Simulation summary

WC gives MoTiSi2 (P-6m2) a formation energy of -0.42 eV/atom.

r2SCAN predicts that RuFeBi2O6 (R3) (1 + 1 superlattice) (remark: doubtful: it includes the strain energy of another functional's geometry) has a formation energy of -1.27 eV/atom.

PBE predicts that SnGeSi4 (I-4m2) (1 + 1 superlattice) has a formation energy of 0.10 eV/atom.

MACE-MPA-0 (machine-learned potential) predicts that CdMgGe2As4 (P222_1) (2 + 2 superlattice) has a formation energy of -0.18 eV/atom.